cassiterite (SnO<sub>2</sub>), Zn<sub>Sn</sub>, charge 0, spin 1, about C2v symmetry, nucleus: Sn with 6 O at 2.01 to 2.08 Å, 4.71 Å from the atom with the most spin, mean of 2 alike
functional: HSE
remark: a lower, rearranged state exists; the isotropic part lacks core polarization
isotropic component of the tin-119 hyperfine tensor: 7.12 MHz
anisotropic ¹¹⁹Sn hyperfine coupling constant b (A∥ = a + 2b): 0.14 MHz